DFT results

According to r2SCAN, Sc2SnO2 [I4/mmm] has a unit-cell parameter a of 3.587 Å, a cell length c of 13.32 Å, a density ρ of 4.662 g cm⁻³, an average distance from each atom to its closest neighbor of 2.337 Å and an average bond length from Sn to its 20 closest atoms of 3.603 Å. At the HSE06 level, GaAs [P4_2/mnm] shows a unit-cell parameter a of 6.944 Å, a cell length c of 4.020 Å, a density ρ of 4.957 g cm⁻³, an average distance from each atom to its closest neighbor of 2.446 Å and a minimum interatomic distance of 2.446 Å. Experiment gives GaAs (zincblende, F-43m) a density of 5.32 g/cm³ (300 K). According to r²SCAN+D3(BJ), As substituting for S in Hf2TiSSe5 [P3m1] (1 in 4) has a unit-cell parameter a of 3.667 Å, a cell length c of 18.14 Å, a mean dopant-site bond length (CN = 3) of 2.643 Å and a volumetric strain based on volume per atom of -0.833 %. At the r2SCAN level, Br substituting for S (4-fold site) in V4AlS8 [F-43m] (1 in 16) (remark: doubtful) shows a unit-cell parameter a of 9.814 Å and a volumetric strain based on volume per atom of 5.702 %. According to r2SCAN, Ga substituting for Al in HfTi3Al2 [P-3m1] (1 in 12) has a unit-cell parameter a of 4.596 Å, a cell length c of 5.652 Å, a mean dopant-site bond length (CN = 11) of 2.871 Å and a volumetric strain based on volume per atom of -0.145 %. At the r2SCAN level, Cd substituting for Mo in TaMoN [P4/nmm] (1 in 8) shows a unit-cell parameter a of 3.068 Å, a cell length c of 7.960 Å, a ⟨dNN⟩ at the dopant site of 2.421 Å and a volumetric strain based on volume per atom of 1.241 %. According to r2SCAN, Ba2CuO4 [Fmmm] has a unit-cell parameter a of 5.668 Å, a unit cell dimension b of 5.673 Å, a cell length c of 12.93 Å, a density ρ of 6.425 g cm⁻³, an average distance from each atom to its closest neighbor of 2.166 Å and an average bond length from Cu to its 6 closest atoms of 1.973 Å. According to r2SCAN, Sr2HfAlO6 [Fm-3m] has a unit-cell parameter a of 7.905 Å. At the r2SCAN level, Co substituting for Cu (site 1 of 2) in La3Cu2BiO8 [P4mm] (1 in 4) shows a unit-cell parameter a of 3.985 Å, a cell length c of 12.60 Å, a mean dopant-site bond length (CN = 4) of 1.931 Å and a volumetric strain based on volume per atom of 0.513 %. According to r2SCAN, Ta2Fe3Co [R-3m] has a unit-cell parameter a of 4.849 Å and a cell length c of 11.81 Å. According to r2SCAN, F substituting for O (next to 2 Cu) in Ca2CuO3 [Immm] (1 in 15) has a unit-cell parameter a of 3.242 Å, a unit cell dimension b of 3.830 Å, a cell length c of 12.11 Å, a mean dopant-site bond length (CN = 2) of 2.017 Å and a volumetric strain based on volume per atom of 1.126 %. According to r2SCAN, Pt substituting for Cu in Cu2O [Pn-3m] (1 in 16) has a unit-cell parameter a of 4.266 Å, a mean dopant-site bond length (CN = 2) of 2.033 Å and a volumetric strain based on volume per atom of 1.231 %. At the r2SCAN level, Ti2Bi [I4/mmm] shows a unit-cell parameter a of 4.147 Å, a cell length c of 14.27 Å, a density ρ of 8.248 g cm⁻³, an average distance from each atom to its closest neighbor of 2.923 Å and a minimum interatomic distance of 2.919 Å. According to r2SCAN, Li substituting for Ag in AgCd [Pm-3m] (6.25% Li) has a unit-cell parameter a of 3.346 Å, a mean dopant-site bond length (CN = 8) of 2.888 Å and a volumetric strain based on volume per atom of -0.478 %. At the r2SCAN level, Sb substituting for Pt (site 1 of 2) in Ni3Ti-type TiPt3 (1 in 24) shows a unit-cell parameter a of 5.557 Å, a cell length c of 9.144 Å, a mean dopant-site bond length (CN = 12) of 2.835 Å and a volumetric strain based on volume per atom of 1.489 %. According to r2SCAN, Li substituting for Cu in Pt3Cu2 [P-3m1] (1 in 14) has a unit-cell parameter a of 2.714 Å, a cell length c of 10.96 Å, a mean dopant-site bond length (CN = 12) of 2.681 Å and a volumetric strain based on volume per atom of -0.044 %.